Simulation summary

monoclinic hafnium dioxide, fluorine–barium complex (F_i–Ba_Hf) by HSE06 (remark: Ba_Hf–F_i can rearrange into a lower defect; F_i can rearrange into a lower defect) => pairing energy (positive if bound) for Ba_Hf′′ + F_i′ -> (Ba_Hf–F_i)′′′ 0.53 eV